Computed values

4H-SiC (P6$_{3}$mc, hexagonal), O$_\text{C}$–V$_\text{C}$ pair, 4H polytype, charge +1, spin 1/2, on the hexagonal site of C and the quasi-cubic site of C, about Cs symmetry, nucleus: C with 4 Si at 1.87 to 1.90 Å, 1.87 Å from the atom with the most spin, mean of 2 alike | r2SCAN on HSE06 geometries (remark: in a test radical the isotropic part was over 25% off the all-electron value) | isotropic HFCC for ¹³C 30.3 MHz | b(¹³C) (where A∥ = a + 2b) 5.55 MHz
C (Fd-3m), B on C's site next to a vacancy of C, charge 0, spin 1/2, about Cs symmetry, nucleus: C with 3 C at 1.49 to 1.51 Å, with the most spin, mean of 2 alike | DD-PBE0 on HSE06 geometries (remark: may be spin-contaminated) | isotropic HFCC for ¹³C 175 MHz | b(¹³C) (where A∥ = a + 2b) 51.6 MHz | atomic spin population (Voronoi partitioning) 0.485 electrons